Computed values

Calculations on β-Al0.75In0.25GaO3/β-Al1.5In0.25Ga0.25O3 on β-Al0.75In0.25GaO3(010) with a dielectric-dependent hybrid + spin-orbit coupling yield an electron barrier from β-Al₀.₇₅In₀.₂₅GaO₃ into β-Al₁.₅In₀.₂₅Ga₀.₂₅O₃ of 0.461 eV, a computed energy gap of β-Al₀.₇₅In₀.₂₅GaO₃ of 5.55 eV and a computed energy gap of β-Al₁.₅In₀.₂₅Ga₀.₂₅O₃ of 6.19 eV.
Calculations on 3C-Ag(100) on monoclinic Ni₃Sn₄(001) with r²SCAN+rVV10 yield a W_sep of 2.12 J/m^2, a shortest nearest-neighbour distance across the interface of 2.77 Å and a work function difference (Ag minus Ni₃Sn₄) of -0.0756 eV.